Computed values

When B1 O4 Ta1 (space group I41/amd, #141) is calculated with PBEsol, the ΔH_f is -2.81 eV/atom.
We ran WC on Al1 B1 Ga1 N6 Sc3 (space group Cm, #8) (remark: doubtful: it includes the strain energy of another functional's geometry) and found that its ΔH_f is -1.44 eV/atom.